First-principles data

crystal & symmetry & method & result \\
\hline
Ba₄SbAsCl₂ & P2/m, no. 10 & r²SCAN+rVV10 & hole effective mass along b 0.51 mₑ; effective hole mass mh parallel to [101] 3.1 mₑ \\
K3LiPu2S6 & C2/m & r²SCAN+rVV10 & hole effective mass along b 0.75 mₑ; effective hole mass along a direction tilted 3° from the normal to the b–c plane 5.5 mₑ; hole band mass in a direction inclined at 3° to [001] 12 mₑ \\